Calculated properties

monoclinic nitrogen dioxide was studied in HSE06+D3, where its calculated VBM–CBM gap equals 4.40 eV.

Within LC-ωPBE, tetragonal Mg2CdZnO4 in I-42m is found to have a calculated VBM–CBM gap of 8.31 eV.

Within OFR2, CaAg2Ge2 in I4/mmm is found to have a calculated VBM–CBM gap of 0.00 eV.

Within TASK, CdAs2 in I4122 is found to have a calculated VBM–CBM gap of 0.97 eV. In the lab, it shows a band gap of 1.0 eV (tetragonal).

Within HISS, Sn5Ge2Si3 in Imm2 (-0.8% biaxial strain in the (100) plane) (remark: doubtful) is found to have a calculated VBM–CBM gap of 0.26 eV.

Within r2SCAN+D3(BJ), tetragonal TaPO5 in P4/nmm is found to have a calculated VBM–CBM gap of 4.41 eV.

Within HSE06, trigonal Sn3Ge2S10 in P-3m1 (-2.4% biaxial strain in the (0001) plane, other dimensions held) is found to have a calculated VBM–CBM gap of 1.41 eV.

tetragonal Nb2WMo in P4mm was studied in SCAN, where its calculated VBM–CBM gap equals 0.00 eV.

β-HfMo2O8 in C2/c (+1.5% uniaxial strain along [100]) was studied in PBEsol, where its calculated VBM–CBM gap equals 2.93 eV.

Within DD-r2SCANH, rhombohedral H3SBr in R3m is found to have a calculated VBM–CBM gap of 6.86 eV.

Within TPSSh, orthorhombic Mg2Zn3Se4Te in Imm2 (at 6 GPa) is found to have a calculated VBM–CBM gap of 2.40 eV.

CaGeC in P4/nmm was studied in SCAN, where its calculated VBM–CBM gap equals 0.00 eV.

Within PBEsol, cubic Ni3Rh in Pm-3m is found to have a calculated VBM–CBM gap of 0.00 eV.

Within MVS, triclinic In2TeS5 in P1 is found to have a calculated VBM–CBM gap of 2.37 eV.

Within WC, tetragonal CsRb2KH4 in P4/mmm is found to have a calculated VBM–CBM gap of 2.11 eV.

rhombohedral KClF2 in R-3m was studied in HISS (remark: doubtful: the cell's symmetry or starting geometry may have kept it from a lower structure), where its calculated VBM–CBM gap equals 6.37 eV.